Simulation summary

orthorhombic SrPt₃O₆(021) [Cmmm] by r²SCAN → specific surface energy 0.94 J/m²
triclinic KSc₁₇Se₂₅ [P1] by r²SCAN → incompressibility 24 GPa
monoclinic Sr₃Ta₂O₈ [C2/c] by HSE → formation energy -3.07 eV per atom
tetragonal Pd₁₉Tl₅ [P4/mmm] by r²SCAN → theoretical density 12.95 g/cm³, energy relative to competing phases 12 meV atom⁻¹, atomisation energy per atom 3.87 eV per atom, density of states at the Fermi level 0.53 per eV per atom
hexagonal ordered Cs₀.₂₅Rb₀.₇₅ [P6₃/mmc] by r²SCAN → mean atomic volume 102.4 Å^3/atom
Ti3O [P6222], (11-20) surface by r²SCAN → E_vac − EF 4.23 eV
tetragonal Ti₂Sb₂O [P4/mmm] by r²SCAN → net spin moment 0.00 μ_B/atom
trigonal AgSnSbTe₃(011̄3) [P3m1] by r²SCAN → specific surface energy 0.27 J/m²